{"formula": "expulsion of SiO from H₃Si–OSiF", "xc": "CCSD(T) at the basis limit", "E_a [eV]": 1.844, "ΔE [eV]": 1.752}